| Compound | Method | Hole barrier from SrGeO₃ into BiOF [eV] | Electron barrier from BiOF into SrGeO₃ [eV] |
|---|---|---|---|
| C2/c SrGeO3(100) on P4/nmm BiOF(001), fit 2 | r2SCAN+rVV10 with HSE06 band edges | -0.356 | 0.709 |